Within harmonic transition-state theory on r²SCAN+rVV10//rev-vdW-DF2, the reaction Mo(CH2CHCH2)Cp(CO)2* → Mo(CH2CCH2)Cp(CO)2* + H* on Mo(321) precovered with 10.8 NH per nm² (1.67 nm² surface supercell) (remark: the same calculation in rev-vdW-DF2 missed its lab check on clean surfaces' barriers; may be too fast, as any rise to the separated fragments isn't counted) is found to have a log10 of the reactive uptake coefficient at 300 °C, excluding site blocking by the layer of -7.3.

Within HSE06 on r²SCAN geometries, a Zn atom (neighbours O at 1.89, 1.98 and 1.99 Å; nearest metal Zn at 2.72 Å; 2.09 Å from the defect) at an O vacancy (charge +2; the missing O was bonded to 1 Ga and 3 Zn; nearest metals Zn at 2.1 Å, Ga at 2.3 Å, Zn at 2.5 Å, Zn at 2.7 Å and Zn at 2.9 Å) in a-Ga-Zn-O (cation ratio Ga:Zn = 1:2) (remark: such values missed their lab check; a learned potential made the glass; includes a lasting rearrangement of the glass) is found to have an electric quadrupole interaction constant C_Q(⁶⁷Zn) of 39.9 MHz and a η (EFG) of 0.64.